Within HSE06, In replacing Ga adjacent to an O self-interstitial in β-Ga2O3 (space group C2/m) (charge -1, spin 1/2, on the Ga site with 6 O at a mean 2.00 Å, about C1 symmetry, nucleus: Ga with 6 O at 1.85 to 2.10 Å, 3.36 Å from the atom with the most spin) (remark: this charge is never the stable one; the isotropic part lacks core polarization) is found to have an isotropic ⁶⁹Ga hyperfine coupling a of -26.8 MHz and an axial ⁶⁹Ga hyperfine coupling b (A∥ = a + 2b) of 0.51 MHz.